DFT results

Hf3ZrS8 in R-3m
functional: rev-vdW-DF2
volume: 22.7 Å³/atom

BaIn6Zn in P4/mmm, tetragonal
functional: HSE
volume: 27.9 Å³/atom

S3Sc2 in Fddd, orthorhombic, +1.6% uniaxial strain along [001]
functional: SevenNet-l3i5 (machine-learned potential)
volume: 21.7 Å³/atom

AlBiMg2O6 in R3, rhombohedral, +0.8% biaxial strain in the (0001) plane
functional: HSE
volume: 10.6 Å³/atom

VMoNi8 in P4/m
functional: HSE
volume: 11.0 Å³/atom

ordered MnCo2Si0.5Ge0.5 in P4/mmm, tetragonal
functional: SevenNet-0 (machine-learned potential)
volume: 11.4 Å³/atom

PdPt5Ta4 in P4/mmm, tetragonal, +1.5% uniaxial strain along [100]
functional: PET-OMAD-S (machine-learned potential)
volume: 15.8 Å³/atom

Cd7STe6 in R3m, rhombohedral
functional: GGA-PBEsol
volume: 32.8 Å³/atom